Simulation summary

We ran transition-state theory on RPBE//r2SCAN+rVV10 on the reaction Ga(CH3)2* → GaCH3* + CH3* (decomposition of an adsorbed fragment; the group's CH3 moves to a surface Ga atom that is three or more bonds from its site, and its Ga atom bonds to a surface N atom that is two bonds from its site) at two bonded surface atoms (Ga-H and N-Ga(CH3)2) on otherwise bare GaN(10-10) (surface cell area 1.32 nm²) (remark: r2SCAN+rVV10 missed its lab check on barriers) and found that its log10 of the rate coefficient for crossing the barrier, in s⁻¹, at 700 °C is 10.7, its log10 of the rate coefficient for crossing the barrier, in s⁻¹, at 900 °C is 10.9 and its log10 of the rate coefficient for crossing the barrier, in s⁻¹, at 1100 °C is 11.1.
We ran binary-encounter-Bethe (BEB) theory on Hartree-Fock orbitals with an ωB97M-V threshold on gaseous Te(SiMe3)F (name: fluoro(trimethylsilyl)tellurium) (remark: not checked against measurements) and found that its total electron-impact ionization cross section at 10 eV is 0.551 Å², its total electron-impact ionization cross section at 12 eV is 1.43 Å², its total electron-impact ionization cross section at 15 eV is 3.04 Å², its total electron-impact ionization cross section at 20 eV is 6.84 Å², its total electron-impact ionization cross section at 30 eV is 12.3 Å² and its total electron-impact ionization cross section at 50 eV is 16.5 Å².
We ran optB88-vdW on rev-vdW-DF2 geometries on an ordered monolayer of the thiol C11H22S (R-SH → RS* + ½ H2, R = undec-10-enyl) on clean Mo(110) single-crystal surface (molecules packed at 3.58 per nm², 1 to a cell) (remark: not checked against measurements) and found that its energy change per molecule on reaction of the gas with the uncoated surface (negative if energy is released) is -3.62 eV.
We ran r2SCAN meta-GGA on wurtzite-structure AlN containing 16.7 at.% gallium and 16.7 at.% yttrium relative to total cations (fully relaxed, single Al32Ga8Y8N48 SQS) (remark: the same calculation in r2SCAN+rVV10 missed its lab check) and found that its thickness-extensional coupling factor squared, k_t² is 8.1 %.